stibnite (antimony trisulfide), Al in an interstitial position / r2SCAN+rVV10 with HSE06 band edges (remark: a lower state may be missing; a further charge may be stable) / most positive stable charge 3 e / lowest charge state that is stable 1 e
hydroxylated β-Ga2O3(010) surface with 5.8 terminal and 5.8 bridging OH groups per nm², surface O atom (bonded to H and Ga, and to Zn of the adsorbate; level with the adsorbate-free surface's top heavy atom; one of 2 alike) beside the adsorbed product of the step O-ZnEt* + H2O → O-Zn(OH)* + C2H6 (earlier: ZnEt2 binds at O-H and loses Et as C2H6), adsorbed at a surface density of 0.73 × 10¹⁴ per cm² / r2SCAN+rVV10 (remark: the product may have lower forms) / interatomic distance between bonded O and H atoms 0.96 angstrom / interatomic distance between bonded O and Ga atoms 1.93 angstrom / O–Zn bond length to the adsorbate 2.01 angstrom
bond scission of adsorbed Pt(C2H5)F5 that gives Pt(C2H4)F5* and H* on platinum (111) / harmonic transition-state theory on rev-vdW-DF2 (remark: this method missed its lab check on barriers; further bonds break past the saddle) / lg(k_fwd/s⁻¹) at 200 °C 2.9 / lg(k_fwd/s⁻¹) at 300 °C 4.5 / lg(k_fwd/s⁻¹) at 400 °C 5.7 / lg(k_rev/s⁻¹) at 300 °C, site-normalised, unit coverages 6.4
*(CH3)2NNH2 → *CH3N(CH2)NH2 + *H on C2H5*-precovered Ru(0001), 4.9 C2H5* nm⁻², supercell area of 1.02 nm² / rev-vdW-DF2 (remark: this method missed its lab check on clean surfaces' barriers; the layer has a lower arrangement that the search missed; the search may have missed a lower arrangement of the layer; any barrier to entering the layer is left out) / transition-state level on the energy profile, with the gas-phase reactant as zero -0.10 eV
gas-phase conversion of GeH2(OH)2 to GeH(OH)3 via protonolysis by H2O with release of H2 / ωB97M-V//ωB97X-D3(BJ) / enthalpy change from reactants to products at 298 K -39.8 kJ/mol / reaction Gibbs free energy (T = 100 °C, p = 1 bar) -33.5 kJ/mol / reaction Gibbs free energy (T = 200 °C, p = 1 bar) -32.2 kJ/mol / reaction Gibbs free energy (T = 300 °C, p = 1 bar) -31.1 kJ/mol / reaction Gibbs free energy (T = 400 °C, p = 1 bar) -30.3 kJ/mol
the reaction [CH3][N]1[SiH]2[N]([CH3])[C]12[CH3]* → [CH3][N]1[Si]2[N]([CH3])[C]12[CH3]* + H* on Co(0001) / harmonic transition-state theory on optB88-vdW//rev-vdW-DF2 (remark: the same calculation in rev-vdW-DF2 missed its lab check on barriers; it probably has a faster way to split) / lg(k_rev/s⁻¹) at 300 °C, site-normalised, unit coverages 10.9 / log₁₀ of the surface reaction probability per collision from the gas phase at 300 °C 0.0
HCOOH* → COOH* + H* on Cp-precovered Rh(111) (1.9 Cp/nm²), supercell area of 1.57 nm² / r2SCAN+rVV10//rev-vdW-DF2 (remark: the same calculation in rev-vdW-DF2 missed its lab check on clean surfaces' barriers; an adsorbed state may be short-lived; the slab's lower magnetic state isn't used) / intrinsic activation energy of the surface step, from the adsorbed reactant 0.34 eV
amorphous mixed oxide of indium, gallium and zinc in the atomic proportions 1:3:2, Ga atom (bonded to 5 O; 3.10 Å from the defect) at an O vacancy holding two H (charge 0; as two H on metals; the missing O was bonded to 2 Ga and 2 Zn; nearest metals Zn at 1.9 Å, Ga at 2.0 Å, Ga at 2.1 Å, Zn at 2.4 Å and Zn at 3.4 Å) / HSE06 on r2SCAN geometries (remark: such values missed their lab check; a learned potential made the glass; the sign means little, as η is near 1) / NQCC C_Q for Ga-71 16.4 MHz